Simulation summary

bare ruthenium(0001) versus amorphous SiO2, OH coverage 4.1 nm⁻², initial uptake of RuO4 after the inhibitor 1,3-dimethylimidazol-2-ylidene (100 Pa; a layer with a one-molecule gap in each cell wherever it stays, which leaves SiO2 with none), P_prec = 10 Pa; transition-state theory on r2SCAN+rVV10 (no better than guessing on published processes) (remark: this method missed its lab check on sticking probabilities; first steps on ideal surfaces, not a film's selectivity; one patch of a glass that a learned potential made; the limits are for a further step that takes 1 s or no time; the slab has a lower form; this approach missed its lab check on selectivity; uptake on Ru(0001) may be too high; uptake on SiO2 may be too high); lower limit of log10 of the uptake-rate ratio Ru(0001)/SiO2 at 150 °C: 11.3; lower limit of log10 of the uptake-rate ratio Ru(0001)/SiO2 at 250 °C: 10.0; lower limit of log10 of the uptake-rate ratio Ru(0001)/SiO2 at 350 °C: 9.1; upper bound on log10 of the uptake-rate ratio, Ru(0001) to SiO2, at 150 °C: 23.4; upper bound on log10 of the uptake-rate ratio, Ru(0001) to SiO2, at 250 °C: 22.0; upper bound on log10 of the uptake-rate ratio, Ru(0001) to SiO2, at 350 °C: 21.1
interface model of monoclinic HfO2(001) on a-SiO2, Hf atom (bonded to 5 O at 1.97 to 2.17 Å; 2.3 Å from the defect's centre; 1.2 Å into the monoclinic HfO2 from the interface) at an O vacancy (charge +2; 0.5 Å into the monoclinic HfO2 from the interface) in a stack; r2SCAN ΔSCF on HSE06 geometries (remark: atoms' shifts narrowly missed their lab check; one small model of the interface; atoms move off their sites; the frozen core made Hf's shifts 21% too large in test molecules); ΔEB(Hf 4f) relative to the same atom in the defect-free system: 0.74 eV
amorphous In-Zn oxide (In:Zn = 1:2), O atom (neighbours In at 2.08 Å (which has 5 O), In at 2.17 Å (4 O), In at 2.19 Å (5 O); 2.56 Å from the defect) at an O vacancy (charge +1; the missing O was bonded to 2 In and 2 Zn; nearest metals In at 1.7 Å, Zn at 2.2 Å, Zn at 2.5 Å, In at 2.6 Å and Zn at 2.9 Å); HSE06 on r2SCAN geometries (remark: a learned potential made the glass; it may ionize in a larger cell; this form is never the stable one in HSE06); local s spin magnetization inside the PAW sphere: 0.007 electrons; np↑ − np↓ within the atomic PAW sphere: 0.063 electrons
substitutional Cu impurity at a lattice site 4.0 Å beneath the (110) surface of Rh; rev-vdW-DF2; Δz of Cu from the topmost clean-surface atoms (positive outward): -3.93 Å; off-site displacement of Cu: 0.02 Å; shortest Cu–Rh distance: 2.66 Å; Bader net atomic charge Q(Cu): 0.22 e; maximum displacement of the host atoms: 0.02 Å
hexagonal cadmium sulfide, Co(Cd) center, chemical potentials referenced to the elemental phases; HSE06 (remark: a hybrid suits this metal reservoir poorly; not checked against measurements); formation energy with the Fermi level at midgap: -0.28 eV; stable charge state q at midgap EF: 0.00 e; defect formation energy of the 0 charge state for EF at the valence band edge: -0.28 eV
germanium (space group Fd-3m) with a substitutional gallium concentration of 1.4×10²¹ atoms/cm³ (3.12 at.%), periodic dopants in charge state q = 0, undoped lattice parameters from r2SCAN, w/o SOC, CB edge taken as Ec(L); HSE06 on r2SCAN geometries (remark: not checked against measurements); EF depth below EV (undoped host in the RBA, same hole density p): 0.489 eV; Fermi-level density of states N(EF) for the same number of holes in rigid host bands: 4.7e+21 per eV per cm³
gas-phase reaction RhCl(cod) + SiH4 → RhH(cod) + SiH3Cl, cod: 1,5-cyclooctadiene; r2SCAN-D4//PBE0-D3(BJ) (remark: not checked against measurements); reaction enthalpy change, ΔH_rxn (298 K): 56.5 kJ mol⁻¹
wurtzite-type Al0.67Sc0.33N with lanthanum substituted on 16.7% of the cation sites, (0001) epitaxial film, -2% biaxial strain, alloy modeled by one Al24Sc16La8N48 SQS; LDA (remark: not checked against measurements); a-axis lattice constant: 3.324 Å; cell length c: 5.206 Å